DFT results

| crystal | space group | case | theory | remark | result |
|---|---|---|---|---|---|
| TiAs2S6 | R3 | biaxial ε_∥ = +1.5%, (0001) plane | r2SCAN+D3(BJ) | - | energy relative to the unstrained cell 2.793 meV/atom; mean in-plane stress, positive in tension 1.236 GPa |
| potassium aurate | Cmcm | biaxial ε_∥ = +0.75%, (001) plane | PET-OMAD-S (machine-learned potential) | - | energy relative to the unstrained cell 0.445 meV/atom; mean in-plane stress, positive in tension 0.474 GPa |
| galena (PbS) | Fm-3m | +1% uniaxial strain along [110], other dimensions held | MACE-MPA-0 (machine-learned potential) | - | energy relative to the unstrained cell 0.684 meV/atom; uniaxial stress, positive in tension 0.797 GPa |
| LiLa2AuO2Se2 | P-4m2 | biaxial ε_∥ = +1.6%, (001) plane | TM | - | energy relative to the unstrained cell 3.620 meV/atom; mean in-plane stress, positive in tension 1.976 GPa |
| Al6PAs2Sb3 | P3m1 | biaxial ε_∥ = +1.5%, (0001) plane | SCAN+rVV10 | - | energy relative to the unstrained cell 5.075 meV/atom; mean in-plane stress, positive in tension 2.116 GPa |
| Y6MoO12 | R-3 | +1.5% uniaxial strain along [11-20] | r²SCAN | - | energy relative to the unstrained cell 1.540 meV/atom; uniaxial stress, positive in tension 2.405 GPa |
| CaGe2O5 | P-1 | +2% biaxial strain in the (100) plane, other dimensions held | r²SCAN | doubtful: two programs disagree under PBEsol | energy relative to the unstrained cell 9.927 meV/atom |
| chalcopyrite CuInS2 | I-42d | +3% biaxial strain in the (001) plane | r²SCAN | - | energy relative to the unstrained cell 8.183 meV/atom; mean in-plane stress, positive in tension 2.019 GPa |
| Cs5AgCl4 | I4/mmm | [001] axis strained uniaxially by +1.6% | r2SCAN+SOC | - | energy relative to the unstrained cell 0.922 meV/atom; uniaxial stress, positive in tension 0.397 GPa |
| Pd | Fm-3m | +1.5% biaxial strain in the (111) plane, other dimensions held | PET-MAD-S 1.6 (machine-learned potential) | - | energy relative to the unstrained cell 7.542 meV/atom; mean in-plane stress, positive in tension 5.160 GPa |
| zinc-blende CdSe | F-43m | +1.5% uniaxial strain along [111] | GGA-PBEsol | - | energy relative to the unstrained cell 1.158 meV/atom; uniaxial stress, positive in tension 0.901 GPa |
| Ba3Lu4O9 | R32 | +3.6% [11-20]/[1-100] shear strain | r²SCAN | - | energy relative to the unstrained cell 4.061 meV/atom; shear stress 2.238 GPa |
| In4AlGaP2As4 | Cm | -1.5% biaxial strain in the (001) plane | GGA-PBEsol | - | energy relative to the unstrained cell 4.975 meV/atom; mean in-plane stress, positive in tension -2.133 GPa |
| Ag3CuIn2 | Pm | +1.5% shear strain between [001] and [010] | PET-OMat-S (machine-learned potential) | - | energy relative to the unstrained cell 0.282 meV/atom; shear stress 0.300 GPa |
| In4NP3 | R3m | biaxial ε_∥ = +3%, (0001) plane | HSEsol | - | energy relative to the unstrained cell 19.04 meV/atom; mean in-plane stress, positive in tension 4.374 GPa |
| WMnFeAl | F-43m | +2% biaxial strain in (001), no Poisson relaxation | HSE | - | energy relative to the unstrained cell 19.13 meV/atom; mean in-plane stress, positive in tension 12.05 GPa |
| hexagonal delafossite ScCuO2 | - | [1-100] axis strained by -3%, remaining dimensions unchanged | DFT-LDA | - | energy relative to the unstrained cell 8.303 meV/atom; uniaxial stress, positive in tension -7.376 GPa |
| Rb2CaThO4 | P2/m | biaxial ε_∥ = +2.4%, (010) plane | GGA-PBEsol | - | energy relative to the unstrained cell 8.658 meV/atom; mean in-plane stress, positive in tension 3.084 GPa |
| ordered In0.5Al0.5P0.5As0.5 | P3m1 | +1.5% [1-100]/[0001] shear strain | r²SCAN | - | energy relative to the unstrained cell 0.522 meV/atom; shear stress 0.460 GPa |
| ordered In0.75Ga0.25As0.75Sb0.25 | Pm | [001] axis strained uniaxially by +0.75% | HSE | - | energy relative to the unstrained cell 0.409 meV/atom; uniaxial stress, positive in tension 0.611 GPa |
| Sr2ScNbO6 | C2/m | +3.6% [001]/[010] shear strain | GGA-PBEsol | - | energy relative to the unstrained cell 2.276 meV/atom; shear stress 1.806 GPa |
| K3ZnF6 | P-1 | biaxial ε_∥ = -3%, (001) plane | PET-MAD-S 1.6 (machine-learned potential) | - | energy relative to the unstrained cell 3.027 meV/atom; mean in-plane stress, positive in tension -0.817 GPa |
| Ag2Au | I4/mmm | biaxial ε_∥ = +3%, (001) plane | HSE | doubtful | energy relative to the unstrained cell 10.33 meV/atom |
| Mo2CrS2Se4 | P3m1 | biaxial ε_∥ = -3%, (0001) plane | rVV10 | not the ground state; doubtful | energy relative to the unstrained cell 23.87 meV/atom; mean in-plane stress, positive in tension -6.653 GPa |